Relaxed structures from a DFT study of a Si vacancy near the interface of SiO2 on 4H-SiC(1-100)

They can include metastable forms and reference structures, such as a clean host or a free molecule. Learned potentials proposed many of the starting structures, and made any amorphous part.

A periodic cell (C80H4O69Si111, charge -2), relaxed in HSE06:
264
Lattice="12.3112 0 0 0 10.0772 0 -0.1149 0.7693 25.09" pbc="T T T"
Si 7.64 5.18 0.199
Si 4.541 5.292 0.173
C 7.778 7.086 0.207
C 1.507 7.203 0.248
C 4.625 7.209 0.154
H 3.051 10.05 0.172
Si 1.495 5.313 0.329
Si 10.766 5.165 0.37
C 10.755 7.056 0.37
Si 6.115 2.707 1.146
Si 3.045 2.804 1.127
C 6.089 4.593 1.051
C 9.169 4.56 1.136
Si 3.076 7.782 1.139
Si 6.184 7.786 1.067
Si 0.004 2.668 1.174
Si 9.205 2.715 1.241
C 0.008 4.555 1.182
C 3.054 4.697 1.182
Si 9.232 7.774 1.213
Si 12.295 7.78 1.195
C 3.063 9.651 1.194
C 6.188 9.671 1.165
C 9.212 9.671 1.19
C 12.254 9.658 1.203
Si 4.61 0.224 2.027
C 1.552 2.107 2.032
C 4.569 2.122 2.001
Si 1.522 0.214 2.053
Si 7.684 0.209 2.103
Si 10.743 0.206 2.113
C 7.651 2.106 2.07
C 10.763 2.1 2.077
Si 6.133 5.239 2.884
Si 9.203 5.235 2.93
C -0.005 7.123 2.944
C 6.174 7.138 2.854
C 3.078 7.16 2.911
Si -0.004 5.223 2.962
Si 3.071 5.274 2.953
C 9.231 7.13 2.954
Si 1.541 2.73 3.824
Si 4.595 2.735 3.803
Si 7.674 2.731 3.838
Si 10.766 2.726 3.846
C 1.543 4.619 3.835
C 4.611 4.625 3.803
C 7.667 4.619 3.802
C 10.752 4.614 3.817
Si 1.538 7.768 3.832
Si 4.626 7.776 3.785
Si 7.69 7.759 3.828
C 7.689 9.648 3.846
C 1.526 9.658 3.819
C 4.615 9.666 3.793
Si 10.771 7.753 3.858
C 10.758 9.643 3.857
Si -0.005 0.204 4.732
Si 3.073 0.207 4.705
Si 6.14 0.215 4.705
Si 9.225 0.204 4.745
C 0 2.102 4.7
C 3.074 2.104 4.699
C 6.132 2.11 4.687
C 9.222 2.103 4.711
Si 1.539 5.256 5.618
Si 4.622 5.259 5.591
Si 7.689 5.256 5.599
Si 10.768 5.254 5.609
C 1.54 7.147 5.593
C 7.7 7.146 5.593
C 10.773 7.142 5.616
C 4.624 7.153 5.554
Si -0.004 2.732 6.482
Si 3.078 2.732 6.483
Si 6.152 2.747 6.466
Si 9.236 2.738 6.495
C -0.002 4.618 6.474
C 3.089 4.622 6.489
C 6.15 4.63 6.468
C 9.234 4.623 6.476
Si -0.006 7.756 6.547
Si 3.085 7.763 6.479
Si 6.158 7.777 6.472
Si 9.241 7.767 6.528
C -0.003 9.65 6.488
C 3.077 9.656 6.473
C 6.143 9.668 6.454
C 9.224 9.66 6.501
C 1.532 2.097 7.346
C 4.625 2.112 7.341
C 7.683 2.14 7.344
Si 7.668 0.251 7.351
C 10.782 2.098 7.364
Si 1.532 10.278 7.372
Si 4.618 10.292 7.361
Si 10.775 10.27 7.395
C 6.161 7.163 8.217
Si -0.006 5.294 8.259
Si 3.101 5.254 8.285
Si 6.175 5.28 8.256
Si 9.238 5.259 8.275
C 3.099 7.145 8.254
C 9.193 7.136 8.282
C -0.012 7.15 8.281
Si 1.526 2.712 9.119
Si 4.644 2.747 9.11
Si 7.702 2.778 9.142
C 1.536 4.598 9.123
C 10.801 4.615 9.137
C 7.694 4.661 9.132
Si 1.518 7.742 9.116
Si 4.658 7.763 9.119
C 1.536 9.638 9.142
C 4.622 9.653 9.125
C 7.631 9.742 9.079
Si 10.778 2.727 9.151
C 4.655 4.63 9.175
Si 7.687 7.862 9.174
C 10.765 9.689 9.163
Si 10.379 7.879 9.526
C 3.093 2.064 9.913
C 6.153 2.149 10.019
C 9.23 2.122 9.975
Si 3.087 10.241 10.001
Si -0.009 10.262 10.034
Si 6.152 10.345 10
Si 9.185 10.306 9.991
C 0.026 2.086 10.072
O 11.267 6.825 10.76
Si 1.554 5.21 10.888
Si 7.828 5.336 10.928
C 1.632 7.104 10.913
C 4.731 7.137 10.892
C 7.795 7.298 10.942
C 9.084 8.22 10.896
Si 10.8 5.127 10.956
Si 4.741 5.25 10.997
Si 3.086 2.698 11.616
Si 9.28 2.78 11.744
C 3.093 4.586 11.739
Si 0.088 7.672 11.736
C 9.225 9.584 11.687
Si 6.17 2.753 11.807
C 9.282 4.628 11.752
Si 3.196 7.696 11.755
Si 6.22 7.868 11.775
C -0.01 9.525 11.807
C 3.125 9.57 11.791
C 6.179 9.747 11.769
Si 0.025 2.683 11.887
C 0.025 4.57 11.876
C 6.322 4.643 11.903
C 1.649 1.992 12.63
C 10.768 1.996 12.631
C 4.56 2.137 12.627
Si 1.581 10.158 12.646
C 7.742 2.181 12.702
Si 7.772 10.223 12.665
Si 10.734 10.178 12.672
Si 4.638 10.321 12.654
O 3.275 6.924 13.219
O 12.096 7.026 13.199
Si 2.946 5.343 13.427
O 6.063 7.527 13.409
Si 0.014 5.438 13.534
Si 7.276 4.757 13.596
H 10.686 2.341 13.67
O 7.768 3.132 13.827
O 2.111 2.435 13.945
O 8.097 6.203 13.973
O 7.901 9.188 13.971
Si 3.736 2.779 14.141
O 1.496 5.289 14.138
H 4.658 9.871 14.064
O 1.674 9.615 14.183
Si 7.404 7.663 14.338
O 10.806 9.766 14.286
O 3.84 4.396 14.388
O 11.341 5.024 14.758
O 6.274 4.769 14.887
O 4.209 2.101 15.515
Si 1.664 8.93 15.634
O 2.677 7.659 15.777
Si 11.069 9.363 15.822
O 0.131 8.488 15.949
O 7.38 7.795 15.978
Si 11.262 4.625 16.314
O 10.933 3.043 16.424
Si 5.972 5.036 16.416
O 4.976 6.325 16.511
O 9.801 8.613 16.476
O 2.183 10.035 16.722
O 11.347 0.552 16.792
Si 3.887 7.445 16.845
Si 4.113 2.787 16.969
O 2.843 3.775 17.104
O 0.359 4.861 17.122
O 10.064 5.403 17.052
O 4.514 8.95 17.1
O 5.366 3.751 17.207
O 7.375 5.193 17.157
Si 8.366 8.311 17.17
Si 11.586 1.974 17.44
O 0.826 2.352 17.703
Si 3.475 10.077 17.702
Si 1.424 3.856 17.831
O 4.057 1.49 17.942
Si 8.718 5.493 17.942
O 7.727 9.621 17.951
O 3.174 7.036 18.251
O 8.583 7.099 18.275
O 10.952 2.126 18.917
O 8.797 4.347 19.114
O 3.075 9.535 19.18
O 1.7 4.286 19.367
Si 7.977 10.183 19.479
Si 3.28 7.972 19.564
O 9.544 9.76 19.62
O 7.845 1.768 19.772
O 4.774 7.769 20.137
Si 8.498 3.246 20.292
O 11.672 8.158 20.378
Si 11.217 2.161 20.514
O 2.062 7.563 20.515
O 6.971 9.303 20.454
Si 10.633 9.369 20.744
Si 1.145 4.328 20.882
O 11.483 0.646 21.026
O 0.128 3.079 21.027
O 9.846 2.8 21.076
O 0.343 5.732 21.086
Si 0.582 7.338 21.106
Si 6.068 8.062 21.056
O 6.892 6.674 21.245
O 7.745 4.19 21.423
O 2.387 4.15 21.948
O 9.649 8.983 21.954
Si 7.775 5.653 22.162
O 9.212 6.441 22.335
O 5.457 8.357 22.512
O 0.616 7.915 22.599
Si 9.354 7.895 23.078
O 2.937 9.001 23.132
Si 2.732 4.529 23.494
Si 4.477 8.951 23.626
O 4.087 5.436 23.745
O 7.317 5.481 23.718
Si 1.41 8.812 23.666
O 0.766 10.321 23.692
O 4.995 10.507 23.739
O 7.667 0.919 23.874
O 10.507 0.891 23.906
O 1.46 5.45 23.913
O 7.984 8.242 23.913
H 10.701 5.526 24.045
O 10.628 8.123 24.052
Si 6.192 1.132 24.571
Si 11.993 1.058 24.586
Si 9.087 1.227 24.625
O 2.861 3.286 24.564
O -0.078 2.674 24.778
O 5.976 2.739 24.753
O 9.098 2.847 24.826

A periodic cell (C80H4O69Si111, charge -2, net moment 2 μB), relaxed in HSE06:
264
Lattice="12.3112 0 0 0 10.0772 0 -0.1149 0.7693 25.09" pbc="T T T"
Si 7.633 5.173 0.2
Si 4.536 5.28 0.184
C 7.775 7.077 0.208
C 1.499 7.184 0.249
C 4.615 7.194 0.167
H 3.046 10.028 0.181
Si 1.487 5.294 0.327
Si 10.757 5.145 0.368
C 10.753 7.036 0.381
Si 6.106 2.69 1.148
Si 3.036 2.784 1.125
C 9.159 4.54 1.135
C 6.083 4.576 1.056
Si 3.067 7.761 1.142
Si 6.176 7.77 1.066
Si 12.305 2.647 1.171
Si 9.194 2.695 1.238
C -0.001 4.533 1.181
C 3.044 4.677 1.187
Si 9.224 7.756 1.213
Si 12.29 7.758 1.198
C 3.053 9.629 1.204
C 12.244 9.637 1.205
C 6.177 9.654 1.17
C 9.201 9.652 1.192
Si 4.601 0.201 2.034
C 1.54 2.085 2.031
C 4.559 2.1 2.003
Si 1.511 0.192 2.054
Si 7.674 0.188 2.103
Si 10.733 0.184 2.11
C 7.641 2.083 2.07
C 10.752 2.078 2.074
Si 6.119 5.214 2.882
Si 9.189 5.208 2.925
C -0.013 7.097 2.944
C 3.065 7.134 2.914
C 6.159 7.113 2.852
Si 3.054 5.248 2.955
Si 12.293 5.197 2.957
C 9.218 7.104 2.95
Si 1.523 2.702 3.821
Si 4.579 2.705 3.803
Si 7.66 2.701 3.835
Si 10.75 2.699 3.84
C 1.522 4.591 3.839
C 4.593 4.596 3.802
C 7.651 4.588 3.797
C 10.737 4.585 3.811
Si 1.528 7.742 3.827
Si 4.612 7.747 3.786
Si 7.673 7.73 3.817
Si 10.759 7.726 3.841
C 1.511 9.631 3.821
C 4.604 9.637 3.804
C 7.677 9.618 3.847
C 10.746 9.616 3.853
Si -0.021 0.18 4.728
Si 3.057 0.178 4.708
Si 6.132 0.181 4.716
Si 9.212 0.175 4.741
C -0.02 2.076 4.701
C 3.053 2.075 4.696
C 6.119 2.074 4.684
C 9.208 2.072 4.708
Si 1.513 5.221 5.62
Si 4.595 5.221 5.588
Si 7.666 5.218 5.588
Si 10.745 5.218 5.598
C 1.531 7.114 5.589
C 4.603 7.117 5.557
C 7.673 7.109 5.575
C 10.758 7.107 5.594
Si -0.031 2.7 6.485
Si 3.049 2.698 6.477
Si 6.132 2.695 6.462
Si 9.216 2.695 6.492
C 3.059 4.589 6.489
C 6.126 4.582 6.454
C 9.21 4.583 6.464
C 12.276 4.587 6.485
Si -0.012 7.734 6.488
Si 3.07 7.732 6.488
Si 6.137 7.736 6.465
Si 9.217 7.73 6.484
C -0.022 9.623 6.487
C 3.054 9.623 6.477
C 6.137 9.624 6.473
C 9.22 9.62 6.494
C 1.502 2.071 7.348
C 4.595 2.068 7.32
C 7.67 2.063 7.337
C 10.756 2.074 7.378
Si 4.598 10.249 7.363
Si 7.681 10.249 7.376
Si 1.51 10.252 7.381
Si 10.756 10.254 7.401
Si 6.133 5.218 8.233
C -0.013 7.113 8.232
C 6.146 7.108 8.207
C 9.222 7.104 8.23
Si 3.058 5.218 8.288
Si 9.216 5.214 8.259
Si 12.258 5.226 8.281
C 3.076 7.111 8.264
Si 1.485 2.691 9.126
Si 4.603 2.696 9.083
Si 7.675 2.687 9.117
C 1.489 4.581 9.138
C 7.664 4.563 9.068
Si 7.695 7.732 9.13
C 1.503 9.62 9.15
C 4.605 9.605 9.119
C 7.689 9.617 9.134
Si 10.749 2.701 9.181
C 4.615 4.587 9.158
C 10.727 4.58 9.185
Si 1.514 7.727 9.151
Si 4.644 7.717 9.153
Si 10.747 7.727 9.171
C 10.762 9.626 9.16
C 3.056 2.035 9.896
C 6.117 2.055 9.949
C 9.2 2.061 10.004
Si 3.064 10.212 10.008
Si 6.145 10.245 10.002
C -0.012 2.085 10.094
Si 9.224 10.231 10.069
Si -0.031 10.254 10.09
Si 7.654 5.216 10.82
C 7.543 7.043 10.801
C 10.842 7.09 10.837
Si 1.47 5.24 10.913
C 1.539 7.124 10.922
C 4.694 7.113 10.94
Si 4.664 5.223 10.98
Si 10.704 5.294 10.998
Si 3.035 2.69 11.596
Si 6.076 2.667 11.71
C 3.034 4.578 11.722
Si 9.21 2.674 11.79
C 6.207 4.531 11.839
C 9.123 4.562 11.768
Si 3.123 7.682 11.762
Si 12.229 7.742 11.778
C 3.076 9.557 11.787
C 6.15 9.673 11.76
Si -0.017 2.749 11.915
C -0.053 4.636 11.913
Si 6.263 7.801 11.869
C -0.026 9.613 11.88
C 9.216 9.855 11.873
C 1.615 2.034 12.633
C 4.514 2.077 12.571
C 7.6 2.128 12.643
Si 4.601 10.26 12.637
C 10.746 2.085 12.702
Si 1.558 10.202 12.674
Si 7.64 10.325 12.718
Si 10.755 10.269 12.81
O 8.699 4.964 13.111
O 3.278 6.91 13.222
O -0.045 7.095 13.286
Si 2.972 5.323 13.426
Si 7.169 4.479 13.494
O 6.493 7.507 13.468
Si 0.065 5.507 13.589
H 10.682 2.485 13.722
O 2.124 2.505 13.919
O 7.31 2.866 13.865
O 9.166 7.664 13.977
H 4.617 9.816 14.044
Si 3.761 2.769 14.093
O 1.55 5.227 14.172
O 1.71 9.701 14.214
O 7.523 9.78 14.231
O 3.984 4.392 14.306
Si 7.769 8.133 14.411
O 10.868 9.949 14.413
O 6.618 5.117 14.843
O 11.396 5.081 14.807
O 4.186 2.091 15.474
Si 1.706 9.001 15.66
O 2.737 7.74 15.77
Si 11.127 9.431 15.912
O 0.185 8.538 15.986
O 7.461 7.96 16.05
Si 11.319 4.702 16.363
Si 6.095 5.183 16.352
O 5.028 6.403 16.448
O 11.008 3.114 16.474
O 9.888 8.77 16.683
O 2.246 10.106 16.741
Si 3.965 7.539 16.816
O 11.506 0.617 16.86
Si 4.189 2.86 16.892
O 5.472 3.808 16.955
O 2.941 3.869 17.091
O 10.119 5.466 17.114
O 4.591 9.041 17.072
O 0.431 4.943 17.154
O 7.402 5.295 17.253
Si 8.423 8.41 17.263
Si 11.685 2.048 17.478
O 0.924 2.441 17.73
Si 3.565 10.171 17.683
Si 1.52 3.941 17.829
O 4.156 1.589 17.908
Si 8.773 5.582 18
O 7.732 9.694 18.054
O 3.272 7.128 18.236
O 8.644 7.177 18.359
O 11.032 2.19 18.95
O 8.849 4.416 19.161
O 3.185 9.635 19.173
O 1.812 4.349 19.37
Si 3.349 8.065 19.548
Si 8.003 10.258 19.557
O 9.578 9.863 19.686
O 7.868 1.84 19.834
O 4.824 7.842 20.162
Si 8.547 3.304 20.322
O 11.717 8.231 20.366
Si 11.272 2.22 20.541
O 2.103 7.671 20.478
O 7.016 9.374 20.558
Si 10.681 9.433 20.771
Si 1.212 4.38 20.863
O 0.189 3.142 21.033
O 0.414 5.79 21.041
O 11.531 0.707 21.078
O 9.9 2.86 21.104
Si 0.632 7.397 21.066
Si 6.11 8.111 21.092
O 6.93 6.716 21.257
O 7.767 4.219 21.453
O 2.437 4.18 21.944
O 9.709 8.993 21.976
Si 7.793 5.682 22.172
O 9.238 6.448 22.358
O 0.639 7.914 22.584
O 5.482 8.342 22.557
Si 9.388 7.904 23.085
O 2.94 8.992 23.145
Si 2.744 4.524 23.496
Si 4.476 8.939 23.64
O 7.313 5.495 23.721
Si 1.411 8.801 23.666
O 0.768 10.309 23.703
O 4.094 5.43 23.761
O 4.976 10.501 23.754
O 7.654 0.903 23.879
O 10.498 0.872 23.915
O 1.46 5.432 23.915
O 8.015 8.246 23.926
H 10.693 5.507 24.045
O 10.661 8.114 24.068
Si 11.986 1.039 24.586
Si 6.181 1.119 24.575
Si 9.075 1.208 24.625
O 2.862 3.274 24.563
O -0.087 2.655 24.778
O 5.968 2.727 24.757
O 9.086 2.828 24.826

A periodic cell (C80H4O69Si111, charge -3, net moment 1 μB), relaxed in HSE06:
264
Lattice="12.3112 0 0 0 10.0772 0 -0.1149 0.7693 25.09" pbc="T T T"
Si 7.636 5.175 0.206
Si 4.533 5.276 0.184
C 7.777 7.078 0.214
C 4.605 7.188 0.192
H 3.039 10.021 0.182
Si 1.485 5.289 0.324
C 1.494 7.178 0.25
Si 10.758 5.14 0.374
C 10.755 7.03 0.396
C 6.083 4.572 1.049
Si 6.107 2.685 1.143
Si 3.035 2.779 1.116
C 9.161 4.535 1.135
Si 6.176 7.766 1.071
Si -0.005 2.642 1.172
Si 9.195 2.691 1.239
C 0 4.527 1.179
C 3.042 4.67 1.181
Si 3.059 7.755 1.151
Si 9.227 7.753 1.219
Si 12.291 7.754 1.206
C 3.052 9.624 1.205
C 6.178 9.649 1.168
C 9.204 9.648 1.195
C 12.246 9.633 1.208
Si 4.602 0.197 2.033
C 1.543 2.08 2.027
C 4.559 2.095 1.994
Si 1.512 0.188 2.059
Si 7.675 0.184 2.105
Si 10.735 0.181 2.115
C 7.642 2.078 2.065
C 10.754 2.074 2.074
C 6.165 7.107 2.847
Si 6.122 5.208 2.879
Si 9.194 5.204 2.926
C -0.01 7.092 2.942
C 3.063 7.128 2.912
C 9.224 7.099 2.949
Si -0.014 5.191 2.957
Si 3.056 5.241 2.951
Si 1.529 2.696 3.821
Si 4.583 2.699 3.798
Si 7.663 2.696 3.833
Si 10.755 2.694 3.842
C 1.526 4.584 3.832
C 4.597 4.589 3.791
C 7.656 4.582 3.789
C 10.742 4.58 3.808
Si 1.528 7.737 3.825
Si 4.614 7.741 3.778
Si 7.679 7.724 3.813
Si 10.765 7.721 3.843
C 1.516 9.627 3.825
C 4.609 9.631 3.799
C 7.681 9.614 3.845
C 10.75 9.611 3.856
Si -0.017 0.175 4.738
Si 3.067 0.173 4.714
Si 6.137 0.175 4.717
Si 9.216 0.17 4.745
C -0.015 2.071 4.7
C 3.061 2.069 4.69
C 6.123 2.067 4.676
C 9.211 2.067 4.705
C 4.606 7.11 5.535
Si 1.52 5.215 5.616
Si 4.6 5.214 5.578
Si 7.672 5.212 5.582
Si 10.752 5.213 5.599
C 1.529 7.108 5.571
C 7.683 7.103 5.56
C 10.768 7.102 5.587
C 6.132 4.572 6.435
Si 6.141 7.727 6.442
Si -0.022 2.693 6.488
Si 3.062 2.69 6.476
Si 6.138 2.687 6.459
Si 9.221 2.691 6.493
C -0.027 4.581 6.479
C 3.067 4.58 6.475
C 9.216 4.577 6.457
Si -0.004 7.728 6.489
Si 3.068 7.726 6.465
Si 9.227 7.725 6.476
C -0.016 9.619 6.495
C 3.072 9.618 6.478
C 6.148 9.616 6.47
C 9.225 9.616 6.495
C 1.515 2.063 7.34
C 4.609 2.054 7.316
C 7.675 2.059 7.337
C 10.76 2.068 7.376
Si 1.527 10.243 7.387
Si 4.62 10.238 7.384
Si 7.686 10.246 7.385
Si 10.757 10.248 7.417
Si 6.133 5.208 8.216
C -0.006 7.112 8.227
C 3.072 7.108 8.207
C 6.146 7.095 8.162
C 9.232 7.102 8.211
Si 3.075 5.217 8.277
Si 9.223 5.214 8.254
Si 12.271 5.224 8.279
Si 1.507 2.685 9.12
Si 4.623 2.678 9.085
Si 7.677 2.687 9.123
C 1.506 4.576 9.127
C 4.628 4.555 9.127
C 7.665 4.564 9.054
Si 1.537 7.712 9.146
Si 4.644 7.7 9.123
Si 7.676 7.721 9.083
C 1.529 9.608 9.148
C 4.648 9.598 9.149
C 7.7 9.613 9.139
Si 10.76 2.696 9.181
C 10.737 4.572 9.17
Si 10.753 7.721 9.179
C 10.756 9.628 9.183
C 3.074 2.018 9.89
C 6.137 2.05 9.978
C 9.202 2.067 10.018
Si 3.094 10.193 10.023
C 0.007 2.078 10.07
Si -0.008 10.244 10.082
Si 6.194 10.227 10.082
Si 9.209 10.234 10.116
C 7.596 7.05 10.742
Si 7.643 5.246 10.794
C 4.586 7.038 10.775
C 10.861 7.09 10.834
Si 1.498 5.233 10.909
Si 4.662 5.243 10.935
C 1.565 7.116 10.921
Si 10.738 5.311 10.973
Si 3.058 2.662 11.593
Si 6.087 2.707 11.731
C 3.053 4.544 11.711
C 9.136 4.632 11.734
Si -0.054 7.728 11.746
Si 3.198 7.658 11.731
Si 9.226 2.759 11.774
C 6.203 4.573 11.821
C 3.127 9.538 11.801
Si 0.003 2.74 11.889
C -0.033 4.625 11.901
C -0.007 9.601 11.853
C 6.347 9.717 11.897
C 9.1 9.707 11.934
Si 7.681 8.282 12.01
C 1.628 2.01 12.624
C 4.549 2.036 12.572
C 10.737 2.089 12.611
C 7.636 2.301 12.703
Si 1.579 10.178 12.682
Si 4.686 10.186 12.658
Si 10.761 10.275 12.771
Si 7.728 0.501 12.856
O 8.708 5.128 13.056
O 3.346 6.888 13.206
O -0.043 7.083 13.262
Si 3.004 5.311 13.401
Si 7.17 4.64 13.456
O 7.663 7.669 13.535
Si 0.091 5.501 13.577
H 10.698 2.421 13.656
O 2.142 2.497 13.904
O 7.368 3.062 13.902
Si 3.779 2.753 14.071
H 4.664 9.776 14.08
O 1.579 5.229 14.154
O 1.718 9.68 14.22
O 4.012 4.375 14.289
O 7.881 10.06 14.409
O 11.037 10.218 14.365
O 11.406 5.095 14.798
O 6.597 5.324 14.781
Si 8.322 8.502 14.765
O 9.893 8.245 14.908
O 4.204 2.097 15.465
Si 1.595 9 15.674
O 2.658 7.749 15.807
Si 10.957 9.324 15.794
O 0.09 8.482 15.932
O 7.661 8.14 16.213
Si 6.079 5.283 16.3
Si 11.302 4.718 16.36
O 5.016 6.5 16.423
O 10.984 3.141 16.482
O 11.587 0.615 16.668
Si 3.921 7.605 16.806
O 2.163 10.105 16.761
Si 4.184 2.921 16.85
O 5.469 3.885 16.878
O 2.935 3.933 17.038
O 4.54 9.116 17.025
O 10.088 5.499 17.095
O 0.408 4.978 17.156
O 7.386 5.412 17.21
O 9.958 9.067 17.161
Si 11.706 1.991 17.373
Si 8.514 8.515 17.549
O 0.931 2.466 17.66
Si 3.508 10.234 17.652
Si 1.512 3.962 17.784
O 4.105 1.658 17.882
Si 8.753 5.61 18
O 3.312 7.185 18.263
O 7.605 9.682 18.293
O 8.666 7.167 18.51
O 11.081 2.103 18.883
O 8.786 4.404 19.12
O 3.196 9.705 19.166
O 1.84 4.361 19.329
Si 3.365 8.143 19.556
Si 7.945 10.316 19.739
O 9.526 9.957 19.812
O 7.792 1.89 19.944
O 4.83 7.935 20.206
Si 8.544 3.336 20.328
O 11.716 8.268 20.367
Si 11.301 2.223 20.464
O 2.112 7.746 20.48
Si 1.229 4.402 20.815
O 7.003 9.442 20.784
Si 10.697 9.476 20.8
O 9.935 2.888 21.024
O 0.2 3.17 20.966
O 0.445 5.822 20.992
Si 0.64 7.432 21.046
O 11.566 0.74 21.088
Si 6.1 8.13 21.172
O 6.932 6.735 21.268
O 7.804 4.253 21.473
O 2.435 4.198 21.925
O 9.76 9.012 22.022
Si 7.807 5.713 22.182
O 9.254 6.47 22.362
O 0.638 7.91 22.58
O 5.46 8.251 22.642
Si 9.412 7.915 23.104
O 2.933 8.995 23.161
Si 2.738 4.529 23.482
O 7.324 5.51 23.725
Si 1.402 8.795 23.67
Si 4.46 8.925 23.677
O 0.764 10.305 23.705
O 4.986 10.482 23.747
O 4.089 5.434 23.756
O 7.659 0.899 23.88
O 10.498 0.871 23.92
O 1.454 5.433 23.908
O 8.035 8.252 23.938
H 10.692 5.508 24.048
O 10.685 8.11 24.087
O 2.858 3.277 24.55
Si 11.986 1.036 24.59
Si 6.184 1.11 24.573
Si 9.077 1.204 24.63
O 5.968 2.718 24.75
O -0.086 2.651 24.778
O 9.088 2.825 24.825
